* K2MoF6 (space group P-3m1): r²SCAN+U magnetization 0.17 T
* CoFe3Hf2 (space group R-3m): r2SCAN magnetization 0.96 T, spin polarization at the Fermi level -21 %
* Ba8Cu8O19 (space group P1): r2SCAN magnetization 0.045 T, spin polarization at the Fermi level 71 %
* Al2CrS4 (space group Fd-3m): r2SCAN magnetization 0.36 T, spin polarization at the Fermi level 100 %
* F6MoTl (space group C2/m): r²SCAN+U magnetization 0.088 T
* Co5Ni (space group P-62m): r2SCAN magnetization 1.74 T, spin polarization at the Fermi level -69 %
* YFePt6 (space group P4/mmm): r2SCAN magnetization 0.47 T, spin polarization at the Fermi level -4 %
* Cl6Li2Mo (space group R-3): r²SCAN+U+rVV10 magnetization 0.12 T
* GeMnZr (space group P-62m): r2SCAN magnetization 0.65 T, spin polarization at the Fermi level 1 %
* Ag4Cu3F10 (space group I4/mmm): r2SCAN magnetization 0.16 T, spin polarization at the Fermi level -100 %
* Li3Mn3O8Ti (space group P-1): r²SCAN+U magnetization 0.31 T
* EuHO4P (space group P21/c): r2SCAN magnetization 0.97 T